Simulation summary

Q: What does SevenNet-l3i5 (machine-learned potential) give for BaSrMgGa2Sb4 [Cm] (remark: doubtful: it relaxed to a cell whose proportions differ from the given one's by over 8%)?
A: The average volume per atom is 29.8 Å³ per atom.